When HgCdSeTe in I2_12_12_1, no. 24 is calculated with PET-OMAD-S (machine-learned potential), the volume is 31 Å³ per atom.

We ran MACE-MPA-0 (machine-learned potential) on V3Te in Pm-3m, no. 221 and found that its volume is 15 Å³ per atom.

When Ge7S3Se4 in R3m, no. 160 is calculated with PBEsol, the formation energy is -0.3 eV per atom.

When NaLi2Nb3O6 in Cm, no. 8 is calculated with PBEsol, the lowest optical phonon at the zone centre (negative if imaginary) is 166.4 cm⁻¹.